First-principles data

formula & space group & case & theory & remark & result \\
\hline
cubic Fe$_2$InGe & Fm$\bar{3}$m, #225 & - & GGA-PBEsol & not the ground state & lowest optical phonon at the zone centre (negative if imaginary) 61.75 cm⁻¹ \\
trigonal ZrMn$_2$O$_6$ & P$\bar{3}$1m, #162 & P = 2.5 GPa & MACE-MPA-0 (machine-learned potential) & not the ground state & lowest optical phonon at the zone centre (negative if imaginary) 152.0 cm⁻¹ \\
monoclinic HfTiCN & P2/m, #10 & - & GGA-PBEsol & - & lowest optical phonon at the zone centre (negative if imaginary) 121.3 cm⁻¹; electron-phonon coupling constant λ 0.458; electrons' mean free path at 300 K 7.118 nm \\
rhombohedral Zr$_4$N$_3$ & R$\bar{3}$m, #166 & - & PET-MAD-S 1.6 (machine-learned potential) & - & lowest optical phonon at the zone centre (negative if imaginary) 96.37 cm⁻¹ \\